Calculated properties

Ca2Pd3Ge4 (space group Cmcm) by a learned potential, at 300 K with vibrations, on a structure that the potential relaxed and DFT didn't => volume at 300 K from a machine-learned potential including vibrational effects 19.31 Å^3/atom
hexagonal Cs$_{2}$Mo$_{3}$As$_{3}$ (space group P$\bar{6}$m2) by a learned potential, at 300 K with vibrations, on a structure that the potential relaxed and DFT didn't => volume at 300 K from a machine-learned potential including vibrational effects 27.82 Å^3/atom
cubic Y$_{4}$Sn$_{3}$ (space group I$\bar{4}$3d) by a learned potential, at 300 K with vibrations, on a structure that the potential relaxed and DFT didn't => volume at 300 K from a machine-learned potential including vibrational effects 28.15 Å^3/atom
tetragonal Ir$_{5}$Zn$_{2}$B$_{2}$As (space group P4/mbm) by a learned potential, at 300 K with vibrations, on a structure that the potential relaxed and DFT didn't => volume at 300 K from a machine-learned potential including vibrational effects 12.80 Å^3/atom